HgGe2ZnTe4 [C2/m]
functional: PET-OMat-S (machine-learned potential)
bulk modulus: 30 GPa

IrAu3 [I4/mmm]
functional: DFT-PBEsol
bulk modulus: 215 GPa